DFT results

* V3Ru2Ir [C2/m]: PBEsol (remark: without LO-TO splitting) highest optical phonon frequency at Γ 250 cm^-1
* ordered K1.5Rb0.5GeAs2 [Cm], +2% strain along the [100] axis, no transverse cell relaxation: DD-r²SCANH computed band gap 1.98 eV
* AuPdAgIn [Pmmm]: HSE06 (remark: without LO-TO splitting) highest optical phonon frequency at Γ 160 cm^-1
* ordered Cd0.5Zn0.5Te [R3m]: r2SCAN lattice parameter along the a axis 4.470 angstrom, c-axis length 22.08 angstrom, mass density 5.647 g/cm3, mean nearest-neighbour (NN) spacing 2.697 angstrom, shortest bond length from Te to its first coordination sphere 2.642 angstrom, maximum distance from Te to its first-shell neighbors 2.826 angstrom